Calculated properties

R-3m RbNdSe2(0001) on I-42d CuBS2(103) | r²SCAN+rVV10 | work of separation: 0.275 J/m² | shortest distance across: 3.26 Å | interface dipole: -2.60 eV
ordered InSb<sub>0.25</sub>As<sub>0.75</sub> [P-43m, #215] | r²SCAN+rVV10 | shear modulus: 26 GPa | Young's modulus: 68 GPa